| crystal | symmetry | functional | remark | mixing energy relative to HfVSn and ZrVSn in the I4/mmm structure [meV/atom] |
|---|---|---|---|---|
| orthorhombic HfZr3V4Sn4 | Amm2, no. 38 | AM05 | doubtful: it includes the strain energy of another functional's geometry | -0.125 |